{"formula": "MgIrGe", "sg": "P-62m, #189", "case": "substitutional Ga impurity at the Ge site (Ga_Ge) (next to 3 Ir and 6 Mg), 1 in 9", "xc": "TPSS", "electronic density of states near the Fermi level (within about 0.4 eV) [states/eV per atom]": 0.328}
{"formula": "Ca2Pd4ZnGe3", "sg": "P-4m2, #115", "xc": "r²SCAN+SOC", "electronic density of states near the Fermi level (within about 0.4 eV) [states/eV per atom]": 0.477}
{"formula": "HfPd3Te7Se", "sg": "P3m1", "case": "Pb substituting for Pd (site 3 of 3), 1 in 9", "xc": "BEEF-vdW", "electronic density of states near the Fermi level (within about 0.4 eV) [states/eV per atom]": 0.430}
{"formula": "InGa4Bi", "sg": "F-43m, #216", "xc": "PBEsol+D3(BJ)", "electronic density of states near the Fermi level (within about 0.4 eV) [states/eV per atom]": 0.463}
{"formula": "NiVO4", "sg": "Imma, #74", "case": "substitutional Mo impurity at the vanadium site (Mo_V), 1 in 6", "xc": "GGA-PBEsol", "remark": "doubtful: the moment doesn't fit the electron count, so bands are partly filled on this k-mesh", "electronic density of states near the Fermi level (within about 0.4 eV) [states/eV per atom]": 0.449, "spin polarisation near the Fermi level [%]": 7.80, "net spin magnetisation per cell [μ_B]": 3.277, "max. atomic spin moment m_s [μ_B]": 0.770}
{"formula": "W2Re2SSe7", "sg": "P1, #1", "case": "neutral F interstitial defect (F_i), 24-atom cell", "xc": "r²SCAN", "electronic density of states near the Fermi level (within about 0.4 eV) [states/eV per atom]": 0.298}
{"formula": "VNbMo2O10", "sg": "P4mm, #99", "case": "neutral O vacancy (Vac_O) (next to 1 Mo and 1 Nb), 28-atom cell", "xc": "r²SCAN", "electronic density of states near the Fermi level (within about 0.4 eV) [states/eV per atom]": 0.153, "spin polarisation near the Fermi level [%]": -12.08, "net spin magnetisation per cell [μ_B]": 2.038, "max. atomic spin moment m_s [μ_B]": 0.667}
{"formula": "V3Mo3B4", "sg": "C2", "case": "Mn substituting for V (12-fold site), 1 in 9", "xc": "HSE", "electronic density of states near the Fermi level (within about 0.4 eV) [states/eV per atom]": 0.256, "spin polarisation near the Fermi level [%]": 16.10, "net spin magnetisation per cell [μ_B]": 4.746, "max. atomic spin moment m_s [μ_B]": 3.481}